compound & case & method & remark & result \\
\hline
clean Si-Co-Si trilayer-terminated CoSi$_{2}$(111) & Cl atom (in Cl3Ta; bonded to Ta) of reacted TaCl5 (split into Cl3Ta (on Co and Si), Cl (on Si) and Cl (on Co and Si)), adsorbed at a surface density of 0.91 × 10¹⁴ per cm² & PBEsol ΔSCF on r2SCAN+rVV10 geometries & not checked against measurements; other products may be lower & core-level Cl 2p3/2 binding-energy shift (relative to Cl bonded to Ta in gaseous TaCl5, a mean over 5 such atoms, after adding the adsorbate-free surface's work function) -2.66 eV \\
Al(111) (clean surface) & Cl atom (bonded to Mo, and to Al of the surface; one of 4 alike) of intact adsorbed MoCl5, adsorbed at a surface density of 0.91 × 10¹⁴ per cm² & PBEsol ΔSCF on r2SCAN+rVV10 geometries & not checked against measurements; may be in another magnetic state & core-level Cl 2p3/2 binding-energy shift (relative to Cl bonded to H in gaseous HCl, after adding the adsorbate-free surface's work function) -4.99 eV \\
F–Si(100)(2×1) with one Si–F bond per dimer atom & Cl atom (bonded to Ta; Cl-Ta 2.37 Å; one of 4 alike) of intact adsorbed TaCl5, adsorbed at a surface density of 0.85 × 10¹⁴ per cm² & r2SCAN ΔSCF on r2SCAN+rVV10 geometries & not checked against measurements & core-level Cl 2p3/2 binding-energy shift (relative to Cl bonded to Ta in gaseous TaCl5, a mean over 5 such atoms) -1.23 eV; initial-state part of the Cl 2p3/2 shift (relative to Cl bonded to Ta in gaseous TaCl5, a mean over 5 such atoms) 0.29 eV; final-state (screening) part of the Cl 2p3/2 shift (relative to Cl bonded to Ta in gaseous TaCl5, a mean over 5 such atoms) -1.52 eV \\
bare GaN(10-10) & Cl atom (bonded to Ga of the surface) of reacted AlCl3 (split into AlCl2 (on Ga and N) and Cl (on Ga)), coverage 1.01 per nm² & HSE06 ΔSCF on r2SCAN+rVV10 geometries & not checked against measurements; other products may be lower & core-level Cl 2p3/2 binding-energy shift (relative to Cl bonded to Al in gaseous AlCl3) -3.45 eV \\
bare monoclinic HfO2(001) & Cl atom (in AlCl2; bonded to Al) of reacted AlCl3 (split into AlCl2 (on Hf and O) and Cl (on Hf)), coverage 0.95 per nm² & PBEsol ΔSCF on r2SCAN+rVV10 geometries & not checked against measurements; the surface is metastable, as it has a lower form; other products may be lower & core-level Cl 2p3/2 binding-energy shift (relative to Cl bonded to Al in gaseous AlCl3) -2.37 eV \\
hydroxylated monoclinic ZrO$_{2}$($\bar{1}$11) surface (4.5 bridging OH/nm²) & Cl atom (in Cl3Ti; bonded to Ti) of the adsorbed product of the step O-H* + TiCl4 → O-TiCl3* + HCl, adsorbed at a surface density of 0.75 × 10¹⁴ per cm² & HSE06 ΔSCF on r2SCAN+rVV10 geometries & not checked against measurements; the product may have lower forms & core-level Cl 2p3/2 binding-energy shift (relative to Cl bonded to Ti in gaseous TiCl4) -3.30 eV \\
OH/NH-terminated β-Si$_{3}$N$_{4}$(0001) with 6.0 OH nm⁻² and 6.0 NH nm⁻² & Cl atom (bonded to Ta; accepting 2 H bonds from O; one of 5 alike) of intact adsorbed TaCl5, adsorbed at a surface density of 0.67 × 10¹⁴ per cm² & PBEsol ΔSCF on r2SCAN+rVV10 geometries & not checked against measurements; the surface is metastable, as it has a lower form; a bond of the surface opens & core-level Cl 2p3/2 binding-energy shift (relative to Cl bonded to Ta in gaseous TaCl5, a mean over 5 such atoms) -1.77 eV \\
hydroxylated anatase TiO2(001), with 4.7 terminal OH per nm² & Cl atom (in Cl5Si2; bonded to Si; one of 5 alike) of the adsorbed product of the step O-H* + Si2Cl6 → O-Si(SiCl3)Cl2* + HCl (SiCl3 = trichlorosilyl), coverage 0.78 per nm² & PBEsol ΔSCF on r2SCAN+rVV10 geometries & not checked against measurements; the real surface's full reconstruction is left out; the product may have lower forms & core-level Cl 2p3/2 binding-energy shift (relative to Cl bonded to Si in gaseous Si2Cl6) -1.16 eV \\
Ta(110) (clean surface) & Cl atom (bonded to 3 Ta of the surface) of reacted SiMe3Cl (split into C3H9Si (on Ta) and Cl (on Ta)), adsorbed at a surface density of 0.81 × 10¹⁴ per cm² & PBEsol ΔSCF on r2SCAN+rVV10 geometries & not checked against measurements; other products may be lower & core-level Cl 2p3/2 binding-energy shift (relative to Cl bonded to Si in gaseous SiMe3Cl, after adding the adsorbate-free surface's work function) -0.62 eV \\
Ir(111) (clean surface) & Cl atom (bonded to P; one of 3 alike) of intact adsorbed PCl3, adsorbed at a surface density of 0.98 × 10¹⁴ per cm² & PBEsol ΔSCF on r2SCAN+rVV10 geometries & not checked against measurements; at best metastable, as a reacted form is lower & core-level Cl 2p3/2 binding-energy shift (relative to Cl bonded to P in gaseous PCl3, after adding the adsorbate-free surface's work function) -1.60 eV \\
bare Cu$_{2}$O (111) substrate & Cl atom (bonded to Cu of the surface) of reacted SiHCl3 (split into Cl2HSi (on Cu and O) and Cl (on Cu)), adsorbed at a surface density of 0.81 × 10¹⁴ per cm² & HSE06 ΔSCF on r2SCAN+rVV10 geometries & not checked against measurements; another termination may be more stable; the surface is metastable, as it has a lower form; includes a rearrangement of the slab; other products may be lower & core-level Cl 2p3/2 binding-energy shift (relative to Cl bonded to Si in gaseous SiHCl3) -3.49 eV \\
α-cristobalite SiO2(101) with 4.9 single silanols per nm² & Cl atom (in a molecule with no bond to the surface; bonded to Hf; one of 2 alike) of intact adsorbed HfCp2Cl2, coverage 0.61 per nm² & PBEsol ΔSCF on r2SCAN+rVV10 geometries & not checked against measurements & core-level Cl 2p3/2 binding-energy shift (relative to Cl bonded to Hf in gaseous HfCp2Cl2) 0.06 eV \\